[ωB97M-V with measured sublimation enthalpies and rev-vdW-DF2's formation energy of the solid] reaction 2 Ni(EtCp)2(g) + 3 Al(CH3)3(g) + 5/2 H2(g) → Ni2Al3(s) + 4 cyclo[C(CHCH3)CHCHCHCH](g) + 9 CH4(g) (remark: this method missed its lab check): ΔHr at 298 K = -4.93 eV
[ωB97M(2) with measured sublimation enthalpies] reaction W(C6H6)2(g) + 12 O3(g) → W(s) + C6H6(g) + 6 CO2(g) + 3 H2(g) + 12 O2(g) (remark: the same calculation in ωB97M-V missed its lab check): ΔHr at 298 K = -48.83 eV
[CCSD(T) with measured sublimation enthalpies] reaction Mo(CH2CHCH2)Cp(CO)2(g) + 16/3 O3(g) → Mo(s) + 8 CO2(g) + 2 CO(g) + 5 H2(g): ΔHr at 298 K = -41.57 eV
[CCSD(T) with measured sublimation enthalpies] reaction Cu(hfac)(vtms)(g) + 1/2 AlH3(N(CH3)3)(g) → Cu(s) + 1/2 AlH2(hfac)(g) + 1/2 Hhfac(g) + vtms(g) + 1/2 N(CH3)3(g), Hhfac: hexafluoroacetylacetone (enol), hfac: hexafluoroacetylacetonate, vtms: vinyltrimethylsilane, SiC5H12: ΔHr at 298 K = -0.09 eV
[CCSD(T) with measured sublimation enthalpies] reaction Ir(hfac)(CO)2(g) + 4 CH3CH(CH3)OH(g) → Ir(s) + 4 CH3C(CH3)O(g) + 3/2 C2H2(g) + 4 CO(g) + 6 HF(g), hfac: hexafluoroacetylacetonate: ΔHr at 298 K = 4.00 eV
[ωB97M(2) with measured sublimation enthalpies] reaction Co(EtCp)2(g) + 14 HCOOH(g) → Co(s) + 28 CO(g) + 23 H2(g) (remark: the same calculation in ωB97M-V missed its lab check): ΔHr at 298 K = 22.73 eV
[ωB97M(2) with measured sublimation enthalpies] reaction Pt(CH₃)₂(CO)₂(g) + 1/2 CH₃OH(g) → Pt(s) + 5/2 CO(g) + 2 CH₄(g) (remark: the same calculation in ωB97M-V missed its lab check): ΔHr at 298 K = -0.83 eV
[ωB97M(2) with measured sublimation enthalpies and rev-vdW-DF2's formation energy of the solid] reaction 5 Mo(C6H6)2(g) + 3 SiH3CH3(g) → Mo5Si3(s) + 21/2 C6H6(g) + 15/2 H2(g) (remark: the same calculation in ωB97M-V missed its lab check): ΔHr at 298 K = -7.70 eV